formula & symmetry & theory & frequency of the most intense IR-active phonon [cm^-1] & integrated intensity of the strongest infrared absorption band [km/mol] & IR intensity summed over all modes [km/mol] & highest LO frequency of the IR-active modes [cm^-1] & experiment \\
\hline
Cl$_3$CsEu & Pm$\bar{3}$m & r²SCAN+rVV10 and HSE06 & 245 & 395 & 630 & 276 & - \\
AgMnO$_2$ & C2/m & r²SCAN+U and HSE06 & 493 & 1248 & 2300 & 703 & - \\
Ba$_2$O$_{18}$Te$_3$V$_4$ & C2/c & DFT (r2SCAN) & 607 & 3148 & 24609 & 972 & - \\
La$_4$O$_8$Si & Pnma & DFT (r2SCAN) & 289 & 1573 & 11343 & 904 & - \\
AlVO4 & I-4 & DFT (r2SCAN) & 906 & 3671 & 6675 & 1075 & - \\
Mg$_2$O$_8$Te$_3$ & C2/c & DFT (r2SCAN) & 711 & 1252 & 9544 & 795 & - \\
Sc3MoO6 & R-3 & r²SCAN+U and HSE06 & 417 & 1903 & 9773 & 724 & - \\
Au$_4$CdK$_2$S$_4$ & Ibam & DFT (r2SCAN) & 204 & 145 & 1127 & 359 & - \\
C$_2$LaNaO$_6$ & Pmc2$_1$ & DFT (r2SCAN) & 1425 & 2702 & 7607 & 1560 & - \\
BaOSZn & Cmcm & DFT (r2SCAN) & 197 & 419 & 1983 & 634 & - \\
I$_5$InPb$_2$ & I4/mcm & r²SCAN+rVV10 and r²SCAN & 10 & 565 & 1163 & 120 & - \\
BaLa2FeS5 & I4/mcm & r²SCAN+U and PBEsol+U & 133 & 1537 & 6511 & 369 & - \\
C$_4$H$_{12}$O$_{14}$P$_2$Zn & P$\bar{1}$ & r²SCAN+rVV10 and r²SCAN & 2885 & 6886 & 28814 & 3594 & - \\
V2O4F & Cc & r²SCAN+U and HSE06 & 859 & 2230 & 8995 & 1044 & - \\
Gd2GeO5 & P21/c & r²SCAN and HSE06 & 293 & 729 & 5859 & 862 & - \\
O$_4$PSb & P2$_1$/m & r²SCAN+rVV10 and r²SCAN & 1023 & 1780 & 6099 & 1195 & - \\
LiNaSe & Pnma & DFT (r2SCAN) & 325 & 127 & 682 & 381 & - \\
BaZnGeSe4 & Ama2 & r²SCAN+rVV10 and r²SCAN & 207 & 258 & 1167 & 305 & - \\
AuCuF$_6$ & R$\bar{3}$ & r²SCAN and HSE06 & 517 & 1948 & 5122 & 589 & - \\
Ba3Si2P4 & C2/c & r²SCAN+rVV10 and r²SCAN & 411 & 1303 & 4936 & 475 & - \\
Ba$_3$Mo$_4$O$_{16}$Sr & P1 & DFT (r2SCAN) & 814 & 3170 & 15590 & 915 & - \\
Ba$_2$CaGa$_2$P$_4$ & C2/m & r²SCAN+rVV10 and r²SCAN & 234 & 1548 & 5048 & 379 & - \\
O$_6$Pb$_2$TiZr & I4mm & DFT (r2SCAN) & 208 & 5029 & 15369 & 809 & - \\
Cl$_3$H$_6$O$_6$Rb$_3$Te & R$\bar{3}$c & DFT (r2SCAN) & 3411 & 6071 & 13135 & 3440 & - \\
Ba2GdNbO6 & I4/m & r²SCAN and HSE06 & 484 & 3220 & 13397 & 699 & - \\
β-B2O3 & Cmc21 & DFT (r2SCAN) & 835 & 1424 & 5661 & 1537 & - \\
SrCa3Hf4O12 & Pm & DFT (r2SCAN) & 239 & 2203 & 21741 & 798 & - \\
CuLuSe$_3$Sr & Cmcm & DFT (r2SCAN) & 134 & 360 & 1142 & 206 & - \\
Ca$_3$MoN$_3$ & Cmcm & r²SCAN+U and PBEsol+U & 372 & 2006 & 8359 & 774 & - \\
B$_6$Co$_4$O$_{13}$ & I$\bar{4}$3m & r²SCAN+U and HSE06 & 909 & 12325 & 20196 & 1177 & - \\
B$_2$EuH$_8$ & Pbcn & r²SCAN and HSE06 & 2425 & 775 & 3577 & 2460 & - \\
6H-SeZn & - & DFT (r2SCAN) & 205 & 215 & 342 & 249 & SeZn (cubic, F-43m): zone-centre LO phonon 253 cm⁻¹ (298 K, Raman scattering) \\